Computed values

PET-MAD-S 1.6 (machine-learned potential) predicts that CuPt-type Ga2AsSb(11-20) (slab thickness = 10.4 Å) has a surface energy γ of 0.6 J m⁻².
DFT (PBEsol) predicts that Pb3S2Se(001) (space group Immm) (slab thickness = 12.7 Å) has a surface energy γ of 0.4 J m⁻².
rev-vdW-DF2 predicts that CSi2(10-10) (space group P-3m1) (slab thickness = 11.1 Å) (remark: doubtful: it includes the strain energy of another functional's geometry) has a surface energy γ of 1.3 J m⁻².
MACE-MPA-0 (machine-learned potential) gives FeNi(11-20) (space group P-6m2) (slab thickness = 6.2 Å) a surface energy γ of 2.5 J m⁻².
When InP (F-43m) is measured, the surface energy is 0.86 J/m² (single crystal, (110) face, indentation bend fracture). DFT-LDA predicts that NaCl-type indium(III) phosphide(001) (slab thickness = 8.3 Å) (remark: doubtful: it includes the strain energy of another functional's geometry) has a surface energy γ of 0.6 J m⁻².
PW91 gives the (11-20) surface of HgZn2SeTe2 (space group P3m1) (8.6 Å film) (remark: doubtful: it includes the strain energy of another functional's geometry) a surface energy γ of 0.1 J m⁻².
DFT (PBEsol) predicts that WVGe2Si2(110) (space group P4/mmm) (slab thickness = 4.6 Å) has a surface energy γ of 1.9 J m⁻².
MACE-MPA-0 (machine-learned potential) predicts that the (001) surface of karrooite (magnesium dititanate) (slab thickness = 10.1 Å) has a surface energy γ of 1.1 J m⁻².